First-principles data

Formula	Symmetry	Functional	L* (CIELAB colour)	CIELAB a*	CIE b*	CIE 1976 a,b chroma
TaNbVRu	F-43m	r²SCAN	84	-1	4	4
SbAs	R3m	r2SCAN+rVV10	84	1	-6	6